We ran DFT-PBEsol on a neutral H interstitial in SrIrRhO6 (space group P312) (27-atom cell, from the pure elements) (remark: doubtful) and found that its formation energy is -1.12 eV.

When neutral La on the In site (La_In) in SrLaIn (space group P6₃/mmc, hexagonal) (36-atom cell, from the pure elements) is calculated with PBEsol+D3(BJ) (remark: doubtful: it includes the strain energy of another functional's geometry), the formation energy is 2.38 eV.

We ran DFT (LDA) on a neutral H interstitial (Hᵢ) in Ga₂Si₂O₇ (space group C2/m, monoclinic) (33-atom cell, from the pure elements) (remark: doubtful: it includes the strain energy of another functional's geometry) and found that its formation energy is 1.12 eV.

When a neutral vacancy on the Sc sublattice (V_Sc) (7-fold site) in Sc₄IrNi₂ (space group R3̄m, rhombohedral) (28-atom cell, from the pure elements) is calculated with r²SCAN+SOC, the formation energy is 3.22 eV.

We ran DFT-HSE06 on a neutral vacancy on the Se sublattice (V_Se) (site 2 of 2) in ordered CdSe₀.₇₅Te₀.₂₅ (space group Amm2, orthorhombic) (32-atom cell, from the pure elements) (remark: doubtful: it includes the strain energy of another functional's geometry) and found that its formation energy is 2.94 eV.

When a neutral Si vacancy (site 1 of 2) in SnSi2Ge3 (space group P-4m2) (24-atom cell, from the pure elements) is calculated with DFT-PBEsol, the formation energy is 2.48 eV.

We ran PET-OMat-S (machine-learned potential) on a neutral Ni-on-Nb antisite in Nb2Ni3Si (space group R-3m) (24-atom cell, from the pure elements) and found that its formation energy is 0.29 eV.

We ran DFT-HSE06 on neutral Y on the Sn site (Y_Sn) (site 2 of 2) in Y₈Sn₅Bi (space group I4̄, tetragonal) (28-atom cell, from the pure elements) (remark: doubtful: it includes the strain energy of another functional's geometry) and found that its formation energy is 4.11 eV.

We ran r²SCAN+rVV10 on a neutral vacancy on the S sublattice (V_S) in WSSe (space group Pnnm, orthorhombic) (24-atom cell, from the pure elements) (remark: doubtful: it includes the strain energy of another functional's geometry) and found that its formation energy is 3.69 eV.

We ran vdW-DF on a neutral N vacancy in PNO (space group I212121) (48-atom cell, from the pure elements) (remark: doubtful: it includes the strain energy of another functional's geometry) and found that its formation energy is 2.40 eV.

When a neutral In vacancy (site 5 of 6) in In6NPAs4 (space group Pm) (24-atom cell, from the pure elements) is calculated with DFT-r2SCAN, the formation energy is 3.05 eV.

We ran DFT-PBEsol on a neutral Ga-on-Cu antisite in Hf2FeIr2CuGa2 (space group P-4m2) (32-atom cell, from the pure elements) and found that its formation energy is 0.42 eV.

When neutral Nb on the Al site (Nb_Al) (site 2 of 4) in Hf₃NbAl₈ (space group R3m, rhombohedral) (48-atom cell, from the pure elements) is calculated with DFT-PBEsol, the formation energy is 0.60 eV.

When neutral Te on the In site (Te_In) (site 3 of 3) in InTe (space group C2/m, monoclinic) (36-atom cell, In-rich) is calculated with optB88-vdW (remark: doubtful: it includes the strain energy of another functional's geometry), the formation energy is 2.17 eV.

When a neutral vacancy on the C sublattice (V_C) (site 4 of 5) in Si₆C₅Ge (space group Pm, monoclinic) (24-atom cell, from the pure elements) is calculated with SevenNet-l3i5 (machine-learned potential), the formation energy is 2.51 eV.

When a neutral vacancy on the Cd sublattice (V_Cd) in Mg₂CdTeO₆ (space group R3, rhombohedral) (40-atom cell, from the pure elements) is calculated with DFT-HSE06 (remark: doubtful: it includes the strain energy of another functional's geometry), the formation energy is 6.37 eV.